Sr2Mg2GaSn in Pmc2_1 by HSE06 (remark: doubtful: it includes the strain energy of another functional's geometry) -> mixing enthalpy with respect to Pnma SrMgSn and Pnma SrMgGa 8.796 meV atom⁻¹